Calculated properties

| Formula | System | Method | V/N [Å³/atom] |
|---|---|---|---|
| chalcopyrite cadmium germanium arsenide | (110) plane strained biaxially by +1.5% | DFT-r2SCAN | 25.8 |